Computed values

Crystal  Functional  Interface energy [J/m²]
Si(100)–ZrNi interface  r²SCAN  -0.35